Calculated properties

trigonal Hf<sub>3</sub>TeS<sub>5</sub> (P3m1, trigonal) by r2SCAN → calculated energy band gap 0.0 eV
cubic IrSbTe (P2<sub>1</sub>3, cubic) by PBE → calculated energy band gap 0.7 eV
tetragonal LuHO (P4/nmm, tetragonal) by HSE06 → calculated energy band gap 2.4 eV
Ho3WN4 (Pm-3m) by r2SCAN (remark: 4f levels left out) → calculated energy band gap 0.4 eV